{"formula": "entrance-channel complex of the gas-phase Ti(C2H5)Cl3 + Zn(C2H5)2 → Ti(C2H5)2Cl2 + Zn(C2H5)Cl exchange reaction", "case": "singlet", "xc": "ωB97X-D3(BJ)", "distance between the Ti and Cl atoms whose bond is broken in the reaction [Å]": 2.32, "Mayer bond order of the Ti–Cl bond broken in the reaction": 0.87, "distance between the Zn and C atoms whose bond is broken in the reaction [Å]": 2.06, "Mayer bond order of the Zn–C bond broken in the reaction": 0.61, "separation of the titanium and carbon atoms between which the reaction forms a bond [Å]": 2.38, "MBO(Ti–C) for the bond formed during the reaction": 0.49}
{"formula": "entrance-channel complex of the gas-phase TiHCl3 + BH3 → TiH2Cl2 + BH2Cl exchange reaction", "case": "singlet", "xc": "ωB97X-D3(BJ)", "distance between the Ti and Cl atoms whose bond is broken in the reaction [Å]": 2.17, "Mayer bond order of the Ti–Cl bond broken in the reaction": 1.22, "distance between the B and H atoms whose bond is broken in the reaction [Å]": 1.25, "Mayer bond order of the B–H bond broken in the reaction": 0.67, "separation of the titanium and hydrogen atoms between which the reaction forms a bond [Å]": 1.94, "MBO(Ti–H) for the bond formed during the reaction": 0.29}